Calculated properties

Within DFT (PBE), Ag2Tl2AsCl (Pmn21) is found to have a longest distance from Ag to its first shell of neighbours of 2.717 Å.